DFT results

Calculations on Eu2H2O (P-3m1) with r2SCAN yield a volumetric mass density of 7.27 g/cm^3, an atomization energy per atom of 3.96 eV atom⁻¹ and a D(E_F) of 0.515 per eV per atom.